DFT results

Calculations on the gas-phase reaction [Ga(vinyl)3]2 → 2 Ga(vinyl)3 with a collision-limit estimate on r2SCAN-D4//PBE0-D3(BJ) (remark: not checked against measurements; the dimer is a loose pair) yield an upper-bound log10 k(p→∞) at 200 °C, with k in s⁻¹ of 11.8 and an upper-bound log10 k(p→∞) at 300 °C, with k in s⁻¹ of 13.0.
With a collision-limit estimate on r2SCAN-D4//PBE0-D3(BJ), we obtain for the gas-phase reaction Al(NEtMe)3 → Al(NEtMe)2 + NEtMe (remark: not checked against measurements) an upper-bound log10 k(p→∞) at 200 °C, with k in s⁻¹ of -18.1, an upper-bound log10 k(p→∞) at 300 °C, with k in s⁻¹ of -11.4 and an upper-bound log10 k(p→∞) at 400 °C, with k in s⁻¹ of -6.7.
With a collision-limit estimate on PBE0-D3(BJ), we obtain for the gas-phase reaction [BeF2]2 → 2 BeF2 (remark: not checked against measurements) an upper-bound log10 k(p→∞) at 200 °C, with k in s⁻¹ of 0.5, an upper-bound log10 k(p→∞) at 300 °C, with k in s⁻¹ of 3.3 and an upper-bound log10 k(p→∞) at 400 °C, with k in s⁻¹ of 5.3.
Calculations on the gas-phase reaction SiMe3(nPr) → SiMe3 + nPr with a collision-limit estimate on PBE0-D3(BJ) (remark: not checked against measurements) yield an upper-bound log10 k(p→∞) at 200 °C, with k in s⁻¹ of -19.1, an upper-bound log10 k(p→∞) at 300 °C, with k in s⁻¹ of -12.2 and an upper-bound log10 k(p→∞) at 400 °C, with k in s⁻¹ of -7.4.
Calculations on the gas-phase reaction Zr(MeCp)H3 → Zr(MeCp)H2 + H with a collision-limit estimate on ωB97M-V//PBE0-D3(BJ) (remark: not checked against measurements) yield an upper-bound log10 k(p→∞) at 200 °C, with k in s⁻¹ of -17.0, an upper-bound log10 k(p→∞) at 300 °C, with k in s⁻¹ of -11.0 and an upper-bound log10 k(p→∞) at 400 °C, with k in s⁻¹ of -6.8.
Calculations on the gas-phase reaction Rh(hfac)(CO)2 → Rh(hfac)(CO) + CO (hfac: hexafluoroacetylacetonato) with a collision-limit estimate on PBE0-D3(BJ) (remark: not checked against measurements) yield an upper-bound log10 k(p→∞) at 200 °C, with k in s⁻¹ of -6.6, an upper-bound log10 k(p→∞) at 300 °C, with k in s⁻¹ of -2.3 and an upper-bound log10 k(p→∞) at 400 °C, with k in s⁻¹ of 0.8.
Calculations on the gas-phase reaction Sr(OtBu)2 → Sr(OtBu) + OtBu with a collision-limit estimate on PBE0-D3(BJ) (remark: not checked against measurements) yield an upper-bound log10 k(p→∞) at 200 °C, with k in s⁻¹ of -22.4, an upper-bound log10 k(p→∞) at 300 °C, with k in s⁻¹ of -15.3 and an upper-bound log10 k(p→∞) at 400 °C, with k in s⁻¹ of -10.3.
Calculations on the gas-phase reaction WCl3(OH)3 → WCl3(OH)2 + OH with a collision-limit estimate on PBE0-D3(BJ) (remark: not checked against measurements) yield an upper-bound log10 k(p→∞) at 200 °C, with k in s⁻¹ of -13.1, an upper-bound log10 k(p→∞) at 300 °C, with k in s⁻¹ of -7.6 and an upper-bound log10 k(p→∞) at 400 °C, with k in s⁻¹ of -3.7.